{"formula": "clean Si(001)-2×1 capped by two atomic layers of Ge", "case": "neutral Al atom on Si's site, 2.36 nm² cell", "xc": "HSE06-D3(BJ)//r²SCAN+rVV10", "remark": "r2SCAN+rVV10 missed its lab check; its electronic state is in doubt", "E(layer 3, between dimer rows) − E(layer 9) [eV]": -0.62, "fourth-layer segregation energy between the dimer rows, referenced to the ninth layer, negative if favourable [eV]": -0.36, "segregation energy from the ninth to the fourth atomic layer (under a dimer row), negative if favourable [eV]": -0.22, "sixth-layer segregation energy, referenced to the ninth layer, negative if favourable [eV]": -0.09}